DFT results

Q: What does r2SCAN give for MgSnGeO5 [C2/c]?
A: The volume per atom is 11.9 Å^3/atom.

Task: estimate the r2SCAN+rVV10 result for Ga3ZrI7 [Cm].
Answer: volume per atom 38.0 Å^3/atom

Task: estimate the r2SCAN result for PbCd(SeO4)2 [R-3].
Answer: volume per atom 13.8 Å^3/atom

Q: What does r2SCAN give for Y2RhPtAl4 [Amm2]?
A: The volume per atom is 19.0 Å^3/atom.